First-principles data

We ran GGA-PBEsol on ordered Zr₀.₂₅Ti₀.₇₅Se₂ (Cm) and found that its elastic Debye temperature is 276.5 K.
When Sc₆Co₂Ni₃Pt (I4mm) is calculated with r2SCAN meta-GGA (remark: doubtful), the shear modulus (Hill average) is 58.36 GPa, the Young's modulus (Hill average) is 149.9 GPa, the highest zone-centre vibration of the computed cell is 286.0 cm⁻¹, the energy of mixing from Sc3CoNi2 and Sc3CoPt2 in the P4/mmm structure is -4.964 meV/atom, the Poisson's ratio (Hill average) is 0.285 and the longitudinal speed of sound in a polycrystal is 5.435 km/s.
We ran BEEF-vdW on CsMgRhCl₆ (P312) and found that its shear modulus (Hill average) is 7.95 GPa, its Young's modulus (Hill average) is 20.83 GPa, its elastic constant C11 is 38.65 GPa, its elastic constant C12 is 14.73 GPa and its elastic constant C13 is 10.70 GPa.
We ran r2SCAN meta-GGA on trigonal BaSi₂ (P3̄m1) (at a pressure of 6 GPa) and found that its resistivity at 300 K is 24.9 μΩ cm.
When Ta₂Mo₃VC₃ (P3m1) is calculated with PET-OMAD-S (machine-learned potential), the formation energy is -0.37 eV per atom.
When SnGe5N8 (F-43m) (+1.6% biaxial strain in the (001) plane, other dimensions held) is calculated with r2SCAN+SOC, the theoretical smallest direct gap is 1.841 eV.
When Pb₂HfTiSe₆ (P1̄) is calculated with PET-MAD-S 1.6 (machine-learned potential), the shear modulus (Hill average) is 12.40 GPa, the Young's modulus (Hill average) is 31.59 GPa, the highest zone-centre vibration of the computed cell is 270.9 cm⁻¹, the Poisson's ratio (Hill average) is 0.273, the longitudinal speed of sound in a polycrystal is 2.433 km/s and the transverse speed of sound in a polycrystal is 1.359 km/s.
We ran DFT-LDA on MgZn₂Te₃ (C222₁) (remark: doubtful: it includes the strain energy of another functional's geometry) and found that its formation energy is -0.41 eV per atom.
When Hf2GeSb3 (P-4m2) is calculated with DFT-LDA, the density of states within about 0.2 eV of the Fermi level is 0.340 states/eV per atom.
When Li₂CdI₄ (P4̄2m) ((001) plane strained biaxially by +2.4%, remaining dimensions unchanged) is calculated with r2SCAN+D3(BJ)-ATM, the static dielectric constant is 5.6.
We ran GFN1-xTB (tight binding) on W₂Mo₂SeS₇ (P1) (remark: doubtful: it relaxed to a cell whose proportions differ from the given one's by over 8%) and found that its mean electron effective mass is 0.84 electron masses.
We ran GAM on SiSe₂F₅ (C2/m) and found that its density of states within about 0.2 eV of the Fermi level is 0.122 states/eV per atom.
When PtAu₃ (C2/m) ((001) biaxial strain, ε = -2.4%) is calculated with SevenNet-l3i5 (machine-learned potential), the energy relative to the unstrained cell is 8.409 meV/atom and the mean in-plane stress, positive in tension is -3.394 GPa.
When stibnite (Sb₂S₃) ((001) biaxial strain, ε = +3%) is calculated with PET-OMat-S+D3(BJ) (machine-learned potential) (remark: without LO-TO splitting), the highest zone-center phonon frequency is 320 cm⁻¹.
We ran GGA-PBEsol on Nb₄Co₃Ir (I4/mmm) (uniaxial strain ε = -4.5% along [110]) and found that its density of states within about 0.2 eV of the Fermi level is 0.945 states/eV per atom, its energy relative to the unstrained cell is 7.565 meV/atom and its uniaxial stress, positive in tension is -3.457 GPa.
We ran HSE06 hybrid DFT on FeBe₃ (P4/mmm) (uniaxial strain ε = +0.8% along [110]) (remark: not the ground state; doubtful: it relaxed to a cell whose proportions differ from the given one's by over 8%) and found that its density of states within about 0.4 eV of the Fermi level is 0.230 states/eV per atom, its highest zone-centre vibration of the computed cell is 587.2 cm⁻¹, its largest spin moment on one atom is 2.402 μB, its energy relative to the unstrained cell is 0.395 meV/atom and its uniaxial stress, positive in tension is 1.432 GPa.
When ScCdNi₄ (F4̄3m) (uniaxial strain ε = -1% along [001]) is calculated with MACE-MPA-0 (machine-learned potential), the volume is 13.6 Å³ per atom.
We ran SevenNet-0 (machine-learned potential) on Ba₂InO₄ (I4/mmm) and found that its bulk modulus is 84 GPa.
We ran GGA-PBEsol on Fr₂HfF₆ (P3̄m1) and found that its static dielectric constant is 9.1.
When Na₃Ca₃AsSb₂ (P6̄2m) is calculated with rVV10, the elastic constant C13 is 18.09 GPa, the elastic constant C33 is 74.05 GPa, the elastic constant C44 is 24.98 GPa, the Poisson's ratio (Hill average) is 0.214, the longitudinal speed of sound in a polycrystal is 4.464 km/s and the transverse speed of sound in a polycrystal is 2.693 km/s.
We ran GGA-PBEsol on Ca3SeC3 (P-6m2) and found that its mean electron effective mass is 1.17 electron masses.
When Ag₂CdSnSe₂Te₂ (Fmm2) is calculated with r2SCAN meta-GGA (remark: without LO-TO splitting), the highest zone-center phonon frequency is 206 cm⁻¹.
When LaRhH₆ (R3̄m) is calculated with HSE06 hybrid DFT (remark: without LO-TO splitting), the highest zone-center phonon frequency is 2024 cm⁻¹.
When ScPtCo₄ (F4̄3m) is calculated with r2SCAN+rVV10, the density of states within about 0.2 eV of the Fermi level is 0.954 states/eV per atom, the spin polarisation near the Fermi level is -72.96 % and the largest spin moment on one atom is 1.880 μB.
We ran r2SCAN+D3(BJ) on AlBAs₂ (R3m) (at a pressure of 10 GPa) and found that its volume is 16.4 Å³ per atom.
When Bi₂STeCl₂ (P3m1) is calculated with HSE06+D3, the theoretical band gap is 1.62 eV.
When MgSnP2O8 (C2/m) is calculated with r2SCAN meta-GGA, the lowest optical phonon at the zone centre (negative if imaginary) is 153.6 cm⁻¹, the mean electronic relative permittivity is 2.887 and the long-wavelength refractive index (mean over directions) is 1.699.
When Sr₃CaAu (Pm3̄m) is calculated with GGA-PBEsol, the bulk modulus is 22 GPa.
When Ta₂Nb₃Mn (R3̄m) is calculated with r2SCAN meta-GGA, the volume is 17.2 Å³ per atom.
We ran GGA-PBEsol on LiCaBN₂ (I4̄m2) and found that its elastic constant C33 is 95.08 GPa, its elastic constant C44 is 5.24 GPa, its Poisson's ratio (Hill average) is 0.413, its longitudinal speed of sound in a polycrystal is 6.693 km/s, its transverse speed of sound in a polycrystal is 2.575 km/s and its elastic Debye temperature is 345.5 K.
We ran HISS on Heusler TaNi₂Al (using the HfNi₂Al cell parameters) and found that its net magnetic moment is 0.03 μB per atom.
When RbK₂NaBr₄ (P2/m) is calculated with QSGW, the theoretical band gap is 7.71 eV.